free-standing Al$_{2}$O$_{3}$(010) (θ parent phase, C2/m, thickness of 7 cation layers), bare slab, Miller indices for a 11.8 × 2.9 × 5.6 Å cell / r2SCAN+rVV10 (remark: not checked against measurements; it may have no barrier to the lower form; only metastable) / diagonal component of the surface stress tensor along the 5.61 Å cell edge (tension positive): -0.77 N/m / transverse surface stress (90° to the 5.61 Å cell axis, tensile > 0): -0.51 N/m / surface shear stress magnitude along the 5.61 Å cell vector: 0.30 N/m